compound & symmetry & system & theory & remark & result \\
\hline
zirconium carbide (ZrC) & Fm$\bar{3}$m, No. 225 & (111)-oriented surface, 16.3 Å slab, with a stepped cut in a cell of 6.66 × 6.66 Å at 60°, for the Zr atom 1.35 Å below the outermost atom & r²SCAN & may depend on the slab's thickness; r2SCAN probably overstates the clean faces' magnetism & QTAIM atomic charge 1.64 e; nearest Zr–C separation 2.188 angstrom; on-site magnetic moment m 0.08 Bohr magnetons \\
nickel monosilicide (NiSi) & Pnma, No. 62 & (100)-oriented surface, MnP-type structure, axes b < a < c, 15.3 Å slab, cut between atomic planes 0.87 Å apart, with Ni outermost on one side and Si on the other, reconstructed in a cell of 5.56 × 6.69 Å, on the side cut with Si outermost, for the Si atom 0.69 Å below the outermost atom & r²SCAN & r2SCAN probably overstates the clean faces' magnetism & QTAIM atomic charge 0.00 e; nearest Si–Ni separation 2.305 angstrom \\
titanium carbide (TiC) & Fm$\bar{3}$m, No. 225 & (311)-oriented surface, 15.7 Å slab, cut between atomic planes 0.65 Å apart, with C outermost on one side and Ti on the other, reconstructed in a cell of 5.30 × 6.12 Å at 107°, on the side cut with C outermost, for the outermost C atom & r²SCAN & may depend on the slab's thickness; r2SCAN probably overstates the clean faces' magnetism & QTAIM atomic charge -0.62 e; minimum C-C distance 1.335 angstrom; on-site magnetic moment m 0.00 Bohr magnetons \\
magnesium oxide (MgO) & Fm$\bar{3}$m, No. 225 & (311)-oriented surface, 16.4 Å slab, with a stepped cut in a cell of 5.14 × 5.93 Å at 107°, for the O atom 0.46 Å below the outermost atom & r²SCAN & may depend on the slab's thickness & QTAIM atomic charge -1.64 e; nearest O–Mg separation 1.864 angstrom \\
TaC & Fm-3m & (111) surface, 15.5 Å slab, with a stepped cut in a cell of 6.31 × 6.31 Å at 60°, on one of the slab's two faces, for the Ta atom 2.30 Å below the outermost atom & r²SCAN & - & QTAIM atomic charge 1.70 e; nearest Ta–C separation 2.179 angstrom \\
germanium telluride (GeTe) & R3m, No. 160 & (11$\bar{2}$0)-oriented surface, polar rhombohedral structure, 16.8 Å slab, with a stepped cut in a cell of 6.08 × 8.81 Å at 94°, for the Ge atom 0.27 Å below the outermost atom & r²SCAN & - & QTAIM atomic charge 0.39 e; nearest Ge–Te separation 2.72 angstrom \\
zinc sulfide (ZnS) & F$\bar{4}$3m, No. 216 & (111)-oriented surface, step-cut slab, t = 18.7 Å, 2D cell parameters 7.63 Å, 7.63 Å and 60°, on one side, Zn at 2.44 Å inward of the atom nearest the vacuum & r²SCAN & may depend on the slab's thickness & QTAIM atomic charge 0.92 e; nearest Zn–S separation 2.34 angstrom \\
tantalum nitride (TaN) & P$\bar{6}$m2, No. 187 & (11$\bar{2}$0)-oriented surface, WC-type structure, 16.1 Å slab, with a stepped cut in a cell of 2.88 × 10.17 Å, on one of the slab's two faces, for the Ta atom 1.48 Å below the outermost atom & r²SCAN & r2SCAN probably overstates the clean faces' magnetism & QTAIM atomic charge 1.20 e; nearest Ta–N separation 2.134 angstrom \\
iron monoaluminide (FeAl) & Pm$\bar{3}$m, No. 221 & (100)-oriented surface, 17.0 Å slab, cut between atomic planes 1.42 Å apart, with Fe outermost on one side and Al on the other, reconstructed in a cell of 2.84 × 5.68 Å, on the side cut with Fe outermost, for the Al atom 1.64 Å below the outermost atom & r²SCAN & a lower, probably false magnetic state was set aside & QTAIM atomic charge 1.80 e; nearest Al–Fe separation 2.402 angstrom \\
calcium fluoride (CaF$_{2}$) & Fm$\bar{3}$m, No. 225 & (110)-oriented surface, fluorite-type structure, 15.4 Å slab, with a stepped cut in a cell of 3.84 × 10.87 Å, for the outermost F atom & r²SCAN & - & QTAIM atomic charge -0.86 e; nearest F–Ca separation 2.353 angstrom \\